association complex formed by RuHCl(CO)3 and BH3 in the gas phase before they exchange ligands to yield RuH2(CO)3 and BH2Cl, total electron spin 0 by ωB97X-D3(BJ) -> molar entropy at 298 K and 1 bar referenced to the isolated reactants -153.3 J/(mol K), r(Ru–B) for the extra bond linking the two reactants 2.26 Å, MBO(Ru–B) for the additional bond between reactants 1 and 2 0.54, q_Hirshfeld (first reactant fragment) 0.15 e
monoclinic zirconium oxide, complex of a Hf-for-Zr substitution and a Cl-for-O substitution, charge 0, spin 1/2, on the O site with 3 Zr at a mean 2.09 Å, about C1 symmetry, nucleus: Hf with 6 O at 2.03 to 2.34 Å and 1 Cl at 2.42 Å, part of the defect, 4.63 Å from the atom with the most spin by DD-PBE0 on HSE06 geometries (remark: hardly checked against measurements for such a metal; the isotropic part lacks core polarization) -> A_iso(¹⁷⁷Hf) 1.36 MHz, ¹⁷⁷Hf anisotropic hyperfine parameter b (A∥ = a + 2b) 0.13 MHz
the reaction Co(acac)2* → Co(CH3C(O)CHC(CH2)O)(acac)* + H* on Co/Si-terminated CoSi(100) precovered with 1.9 acac per nm², 1.56 nm² cell, acac: acetylacetonate by rev-vdW-DF2 -> stretched C-H bond length in the TS geometry (bond breaking) 1.58 Å, ν_imag of the transition state (magnitude, slab frozen) 996 cm⁻¹, transition-state net Bader charge of the adsorbate -0.71 e, zero-point energy contribution to the forward activation barrier -0.17 eV
RuCp2 adsorbed on α-quartz SiO2(10-10) with 7.6 vicinal silanols per nm², coverage 0.76 per nm², intact by ωB97M-V//r²SCAN+rVV10 (remark: the same calculation in r2SCAN+rVV10 missed its lab check) -> ΔE_ads (negative means binding) -0.65 eV
Si3H8* → SiH3SiH2SiH2* + H* on Si-terminated C54-TiSi2(111) with preadsorbed CH3 at 10.3 nm⁻², in-plane cell area 1.36 nm² by harmonic transition-state theory on rev-vdW-DF2 (remark: this method missed its lab check on clean surfaces' barriers; the layer has a lower arrangement that the search missed; the surface itself rearranges; the layer rearranges into a lower form than its reference; may include a further rebuilding of the surface; the barrier may be too low, as DFT didn't follow the whole path) -> log10 of the reactive sticking coefficient at 300 °C, neglecting site blocking by the layer -15.5
aqueous cleavage of the Si-H bond of SiH2(CH3)-H (a cluster model of hydrogen-rich SiC or SiCO) by F⁻, 3 additional explicit water molecules, 1 M etchant, associative mechanism by DLPNO-CCSD(T)/CBS//B3LYP-D4 plus ωB97M-V/SMD solvation (remark: this method missed its lab check) -> ΔG of the reactant complex vs. separated reactants (25 °C) 32.1 kJ mol⁻¹, ΔG of TS1 for Si-F bond formation at 25 °C with respect to the separate reactants 80.7 kJ mol⁻¹, free energy ΔG of the reaction intermediate referenced to infinitely separated reactants (adduct, 25 °C) 71.5 kJ mol⁻¹, ΔG_TS2 (Si-H breaking + H transfer, T = 25 °C, relative to the free reactants) 116.3 kJ mol⁻¹, Gibbs free energy of the product complex relative to the separated reactants at 25 °C -13.6 kJ mol⁻¹
CO2 adsorbed on Si(100)-(2×1), with one F on each dimer atom, coverage 0.85 per nm², intact by r²SCAN+rVV10 (remark: at best metastable, as a reacted form is lower in r2SCAN+rVV10) -> d_min(O_ads···Si_surf), nonbonded 3.09 Å, largest change in C-O bond length on adsorption 0.007 Å
reaction Si2H6* → 2 SiH3* on Si-terminated tetragonal MoSi2(112) precovered with 5.6 I per nm², in-plane cell area 1.24 nm² by optB88-vdW//rev-vdW-DF2 (remark: the same calculation in rev-vdW-DF2 missed its lab check on clean surfaces' barriers; the barrier may be far too high, as the path may not begin at the reactant's lowest pose; the surface itself rearranges; the layer rearranges into a higher form than its reference, and a lower one may exist; the search may have missed a lower arrangement of the layer) -> TS energy vs. gas-phase reactant 1.47 eV, change in transition-state energy from the clean surface, with both energies relative to the gas 1.27 eV
amorphous In-Ga-Zn oxide (In:Ga:Zn = 1:1:2), Zn atom (bonded to 5 O; 2.68 Å from the defect) at an O vacancy (charge +2; the missing O was bonded to 4 Zn; nearest metals Zn at 1.9 Å, Zn at 2.2 Å, Zn at 2.4 Å, Zn at 2.7 Å and Zn at 2.9 Å) by DFT (r2SCAN) (remark: not checked against measurements; a learned potential made the glass; without the cell's charged background, about 0.2 eV higher per unit of positive charge; with the core hole its sign may differ) -> initial-state contribution to the Zn 1s binding energy shift from the average over Zn atoms in the defect-free film 0.44 eV, change in the atom's initial-state Zn 1s binding energy on introducing the defect 0.08 eV
aqueous conversion of [Sn(H3SiO4)(OH)(H2O)2] (seesaw, singlet, ligand bound by 1 O, protonated at O ×3) to [Sn(H3SiO4)(OH)(H2O)] (trigonal pyramidal, singlet, ligand bound by 1 O, protonated at O ×3), balanced by liquid water; ligand, in any protonation state: silicate by r²SCAN-D4/SMD//B3LYP-D4 with no outer waters (remark: not checked against measurements) -> standard ΔG at 25 °C -4.7 kJ mol⁻¹
α-Ga2O3:Hf (R-3c) with 1.56% of Ga replaced by Hf (6.5 × 10^20 cm^-3), periodic dopants in charge state q = 0, undoped lattice parameters from r2SCAN, w/o SOC by DFT (r2SCAN) (remark: not checked against measurements) -> Fermi level relative to the conduction band minimum 0.871 eV
(153) titanium mononitride surface (Fm-3m), bulk-terminated steps on Ti-terminated (111) terraces, second most stable edge termination in PBEsol at chemical potentials midway between the elemental limits, lowest-coordinated atom Ti (CN = 2), stoichiometric by DFT (PBEsol) (remark: not checked against measurements) -> surface energy γ (chemical potentials midway between the pure elements' limits) 3.80 J/m^2
conversion of adsorbed CH3OH to adsorbed CH2OH plus adsorbed hydrogen on Ru(0001) covered beforehand by 1.3 DMPD per nm², 1.59 nm² cell, dmpd: 2,4-dimethylpentadienyl by RPBE//rev-vdW-DF2 -> reaction barrier measured from the adsorbed reactant 0.87 eV, reverse reaction barrier with respect to separately adsorbed products 0.81 eV
a-InGaZnO (In:Ga:Zn = 1:3:2), O atom (bonded to 1 In, 1 Ga and 2 Zn; 3.86 Å from the defect) at interstitial H (charge +1; as a hydroxyl; nearest metals Ga at 2.3 Å, Zn at 2.4 Å, Zn at 2.5 Å, Zn at 2.7 Å and Ga at 2.9 Å) by LAK on r²SCAN geometries (remark: such values missed their lab check; a learned potential made the glass; includes a lasting rearrangement of the glass; the sign means little, as η is near 1) -> ¹⁷O quadrupole coupling constant (C_Q) -2.23 MHz
perovskite KTaO3:Nb (1 Nb_Ta per 8 f.u.), R3m symmetry, cell clamped at its zero-stress size and shape, pseudocubic a ≤ b ≤ c, single domain, T = 0 K by DFT (PBEsol) (remark: the same calculation in r2SCAN+rVV10 missed its lab check; functionals disagree on whether it's polar; the soft mode is very sensitive to the pseudopotentials; the cell is polar, so this may be a frozen ferroelectric's response) -> Tr(ε_static)/3 278, εa(0) 278, static dielectric constant along b 278, zero-frequency relative permittivity for E ∥ c 278
corundum (aluminium oxide), vanadium-for-Al substitution, charge state 0, 2 unpaired spins, defect concentration 1e20 cm⁻³ by r²SCAN + T-matrix and Boltzmann transport (remark: this method missed its lab check; leaves out scattering by the defect's spin or reorientation) -> avg. phonon-defect relaxation rate 1/τ_def (f = 2 THz) 0.15 ns⁻¹, avg. phonon-defect relaxation rate 1/τ_def (f = 3 THz) 0.84 ns⁻¹, avg. phonon-defect relaxation rate 1/τ_def (f = 4 THz) 3.2 ns⁻¹, avg. phonon-defect relaxation rate 1/τ_def (f = 6 THz) 39 ns⁻¹, avg. phonon-defect relaxation rate 1/τ_def (f = 8 THz) 77 ns⁻¹, avg. phonon-defect relaxation rate 1/τ_def (f = 12 THz) 67 ns⁻¹